We ran r²SCAN on the (10-17) facet of O₉Sc₄Sr₃ (R3, no. 146) and found that its surface energy is 1.21 J/m².

We ran HSE on K2Mg3F8 (C2/m) and found that its calculated band gap is 8.71 eV.